| Formula | Symmetry | Functional | Result |
|---|---|---|---|
| Zr₂NH₂ | P3̄m1, No. 164 | r2SCAN meta-GGA | plasma frequency 6.22 eV; root-mean-square Fermi velocity 6.73 ×10⁵ m/s; figure of merit ρ_0λ 9.36 ×10⁻¹⁶ Ω m²; smallest intraband plasma frequency 5.76 eV; largest intraband plasma frequency 7.06 eV; electrical resistivity times electron mean free path (ρ·λ) for transport along the best axis 7.68 ×10⁻¹⁶ Ω m² |
| Rh₇Ni₃ | C2/m, No. 12 | r2SCAN meta-GGA | plasma frequency 5.58 eV; root-mean-square Fermi velocity 3.76 ×10⁵ m/s; figure of merit ρ_0λ 6.72 ×10⁻¹⁶ Ω m²; smallest intraband plasma frequency 4.97 eV; largest intraband plasma frequency 6.07 eV; electrical resistivity times electron mean free path (ρ·λ) for transport along the best axis 5.82 ×10⁻¹⁶ Ω m² |
| Pt₃La₄ | R3̄c, No. 167 | r2SCAN meta-GGA | plasma frequency 1.93 eV; root-mean-square Fermi velocity 2.25 ×10⁵ m/s; figure of merit ρ_0λ 33.4 ×10⁻¹⁶ Ω m²; smallest intraband plasma frequency 1.88 eV; largest intraband plasma frequency 2.03 eV; electrical resistivity times electron mean free path (ρ·λ) for transport along the best axis 30.9 ×10⁻¹⁶ Ω m² |
| Ni₅Fe | Amm2, No. 38 | r2SCAN meta-GGA | plasma frequency 6.30 eV; root-mean-square Fermi velocity 3.97 ×10⁵ m/s; figure of merit ρ_0λ 7.01 ×10⁻¹⁶ Ω m²; smallest intraband plasma frequency 5.86 eV; largest intraband plasma frequency 7.05 eV; electrical resistivity times electron mean free path (ρ·λ) for transport along the best axis 5.01 ×10⁻¹⁶ Ω m² |
| Cu₃ScGe₂ | C2/m, No. 12 | r2SCAN meta-GGA | plasma frequency 4.12 eV; root-mean-square Fermi velocity 5.88 ×10⁵ m/s; figure of merit ρ_0λ 18.0 ×10⁻¹⁶ Ω m²; smallest intraband plasma frequency 2.84 eV; largest intraband plasma frequency 5.01 eV; electrical resistivity times electron mean free path (ρ·λ) for transport along the best axis 12.7 ×10⁻¹⁶ Ω m² |
| La3Rh3Sn | Cmcm | r2SCAN meta-GGA | plasma frequency 2.91 eV; root-mean-square Fermi velocity 2.99 ×10⁵ m/s; figure of merit ρ_0λ 19.5 ×10⁻¹⁶ Ω m²; smallest intraband plasma frequency 2.30 eV; largest intraband plasma frequency 3.59 eV; electrical resistivity times electron mean free path (ρ·λ) for transport along the best axis 14.3 ×10⁻¹⁶ Ω m² |
| Mg3TiPt12 | P4/mmm | r2SCAN meta-GGA | plasma frequency 4.57 eV; root-mean-square Fermi velocity 3.96 ×10⁵ m/s; figure of merit ρ_0λ 10.2 ×10⁻¹⁶ Ω m²; smallest intraband plasma frequency 3.76 eV; largest intraband plasma frequency 4.93 eV; electrical resistivity times electron mean free path (ρ·λ) for transport along the best axis 8.79 ×10⁻¹⁶ Ω m² |
| Sr6IrAu | C2/m | r²SCAN+rVV10 | plasma frequency 2.51 eV; root-mean-square Fermi velocity 4.01 ×10⁵ m/s; figure of merit ρ_0λ 32.6 ×10⁻¹⁶ Ω m²; smallest intraband plasma frequency 2.36 eV; largest intraband plasma frequency 2.69 eV; electrical resistivity times electron mean free path (ρ·λ) for transport along the best axis 27.5 ×10⁻¹⁶ Ω m² |
| Au₂Sr₅Ge₂ | Cmce, No. 64 | r2SCAN meta-GGA | plasma frequency 1.61 eV; root-mean-square Fermi velocity 2.26 ×10⁵ m/s; figure of merit ρ_0λ 46.3 ×10⁻¹⁶ Ω m²; smallest intraband plasma frequency 1.53 eV; largest intraband plasma frequency 1.72 eV; electrical resistivity times electron mean free path (ρ·λ) for transport along the best axis 42.2 ×10⁻¹⁶ Ω m² |
| PdIrSr₆Ba₂ | Fm3̄m, No. 225 | r2SCAN meta-GGA | plasma frequency 2.44 eV; root-mean-square Fermi velocity 4.00 ×10⁵ m/s; figure of merit ρ_0λ 35.3 ×10⁻¹⁶ Ω m²; charge-current spin polarization P_j -26 % |
| AlPdSm | Pnma, No. 62 | r2SCAN meta-GGA | plasma frequency 3.14 eV; root-mean-square Fermi velocity 4.08 ×10⁵ m/s; figure of merit ρ_0λ 22.3 ×10⁻¹⁶ Ω m²; smallest intraband plasma frequency 2.59 eV; largest intraband plasma frequency 3.56 eV; electrical resistivity times electron mean free path (ρ·λ) for transport along the best axis 19.3 ×10⁻¹⁶ Ω m² |
| Al₅Ni₂ | P6₃/mmc, No. 194 | r2SCAN meta-GGA | plasma frequency 3.81 eV; root-mean-square Fermi velocity 4.34 ×10⁵ m/s; figure of merit ρ_0λ 16.0 ×10⁻¹⁶ Ω m²; smallest intraband plasma frequency 3.52 eV; largest intraband plasma frequency 3.94 eV; electrical resistivity times electron mean free path (ρ·λ) for transport along the best axis 15.4 ×10⁻¹⁶ Ω m² |
| Rh₂SmSi₂ | I4/mmm, No. 139 | r2SCAN meta-GGA | plasma frequency 4.32 eV; root-mean-square Fermi velocity 5.12 ×10⁵ m/s; figure of merit ρ_0λ 15.3 ×10⁻¹⁶ Ω m²; smallest intraband plasma frequency 3.74 eV; largest intraband plasma frequency 5.29 eV; electrical resistivity times electron mean free path (ρ·λ) for transport along the best axis 11.1 ×10⁻¹⁶ Ω m² |
| PdMoTi₆ | I4/mmm, No. 139 | r2SCAN meta-GGA | plasma frequency 2.89 eV; root-mean-square Fermi velocity 2.08 ×10⁵ m/s; figure of merit ρ_0λ 13.4 ×10⁻¹⁶ Ω m²; smallest intraband plasma frequency 2.22 eV; largest intraband plasma frequency 3.17 eV; electrical resistivity times electron mean free path (ρ·λ) for transport along the best axis 11.3 ×10⁻¹⁶ Ω m² |
| AgZn8Ga5 | I-4 | r2SCAN meta-GGA | plasma frequency 4.36 eV; root-mean-square Fermi velocity 6.72 ×10⁵ m/s; figure of merit ρ_0λ 19.0 ×10⁻¹⁶ Ω m²; smallest intraband plasma frequency 4.24 eV; largest intraband plasma frequency 4.42 eV; electrical resistivity times electron mean free path (ρ·λ) for transport along the best axis 19.0 ×10⁻¹⁶ Ω m² |
| HfMgSc₂ | P4/mmm, No. 123 | r2SCAN meta-GGA | plasma frequency 2.95 eV; root-mean-square Fermi velocity 3.05 ×10⁵ m/s; figure of merit ρ_0λ 18.4 ×10⁻¹⁶ Ω m²; smallest intraband plasma frequency 1.56 eV; largest intraband plasma frequency 3.44 eV; electrical resistivity times electron mean free path (ρ·λ) for transport along the best axis 13.3 ×10⁻¹⁶ Ω m² |